Cl7Cs2KPb2 in I4/mmm; r2SCAN+rVV10; formation energy: -1.84 eV per atom
B2Fe3U in P6/mmm; r2SCAN; formation energy: -0.24 eV per atom
Ga2La3Pt6 in Im-3m; r2SCAN; formation energy: -1.04 eV per atom
BaMg5Au3 in Cmcm; r2SCAN; formation energy: -0.54 eV per atom
Ru4CuGa5 in P4/mmm; r2SCAN; formation energy: -0.29 eV per atom
K2PaS6Sc2 in C2/m; r2SCAN+rVV10; formation energy: -2.00 eV per atom
Pd6TiTl in P4/mmm; r2SCAN; formation energy: -0.48 eV per atom
Hg3MgTe4 in Pmn2_1; r2SCAN+rVV10; formation energy: -0.36 eV per atom
Cr2PuRb3Se6 in C2/m; r2SCAN+rVV10; formation energy: -1.30 eV per atom
Cm2GeBr2 in P-3m1; r2SCAN+rVV10; formation energy: -1.51 eV per atom
MnSe5Zn4 in I-4; r2SCAN+rVV10; formation energy: -0.83 eV per atom
C13H14ClNO2S2 in P2_1; r2SCAN+rVV10; formation energy: -0.16 eV per atom